r²SCAN gives the (100) face of tetragonal NaMgSb [P4/nmm, #129] (11.5 Å thick film) a conduction band minimum below the vacuum level of 3.03 eV. HSE gives the (110) face of cubic MgAgP [F-43m, #216] (6.4 Å thick film) a conduction band minimum below the vacuum level of 3.94 eV. HISS predicts that the (001) surface of LiTlHgTe2 [C2/m] (9.1 Å film) has a conduction band minimum below the vacuum level of 3.24 eV. r²SCAN gives the (010) surface of Ca2MgWN4 [Pmn21] (12.8 Å film) a conduction band minimum below the vacuum level of 1.11 eV. N12 predicts that the (100) face of tetragonal ordered Ba0.5Ca0.5Te2 [P4/nbm, #125] (13.8 Å thick film) has a conduction band minimum below the vacuum level of 3.36 eV. HSE06+D3 predicts that a freestanding sheet of rhombohedral Te2As2Se [R-3m, #166] (1L) has a conduction band minimum below the vacuum level of 3.92 eV. rVV10 predicts that the (001) face of triclinic LiCdBO3 [P-1, #2] (16.5 Å thick film) has a conduction band minimum below the vacuum level of 3.60 eV. r²SCAN predicts that the (100) face of tetragonal SnGe4Si [I-4m2, #119] (H-passivated thin film, t = 4.1 Å) has a conduction band minimum below the vacuum level of 3.16 eV. rVV10 predicts that a freestanding sheet of monoclinic Mo2SSe2Te [Cm, #8] (1L) (remark: doubtful) has a conduction band minimum below the vacuum level of 4.20 eV. r²SCAN gives a (11-20) film of AgInSe2 (about 9 Å thick (on the ordered crystal's own axes)) a conduction band minimum below the vacuum level of 4.65 eV. r²SCAN+D3(BJ) predicts that a freestanding sheet of monoclinic Zr3S2Se3Te [Cm, #8] (1L) has a conduction band minimum below the vacuum level of 5.08 eV. GGA-PBEsol gives the (001) face of monoclinic SrGeN2 [P21/c, #14] (7.9 Å thick film) a conduction band minimum below the vacuum level of 2.01 eV.